First-principles data

Formula	Space group	Case	Theory	Remark	Result
CdZn3Se4	Cm	Mg substituting for Zn (site 1 of 3), 1 in 12	HSE	doubtful: it includes the strain energy of another functional's geometry	ΔE_sub -1.08 eV
CsUAgSe₃	Cmcm, No. 63	(110) slab, film thickness 4.0 Å	GGA-PBEsol	-	largest atomic spin magnetic moment 1.970 μB
BaCo₂F₆	P3̄1m, No. 162	-	HISS	-	calculated energy gap 6.47 eV
Sr₂Au₃Al₆	P31m, No. 157	-	r²SCAN	-	a 7.977 Å; lattice parameter c 4.260 Å
HfPtSe2Te2	-	neutral Hf vacancy in a sheet, 36-atom cell	LDA	doubtful	electron work function 5.33 eV
Mg₂Pt₉Sb	P4/mmm, No. 123	cadmium-on-magnesium substitution, substituted fraction x = 1/8	r²SCAN	-	a 3.961 Å; lattice parameter c 12.00 Å; average distance from the dopant site to its 12 nearest neighbors 2.823 Å; change in average atomic volume 0.509 %
PdNi3N	C2/m	neutral Ni vacancy (site 2 of 3), 30-atom cell, from the pure elements	LDA	doubtful: it includes the strain energy of another functional's geometry	E_form 1.07 eV
V₅Ge	Cmmm, No. 65	(100) slab, film thickness 10.3 Å	GGA-PBEsol	-	surface formation energy 2.58 J/m²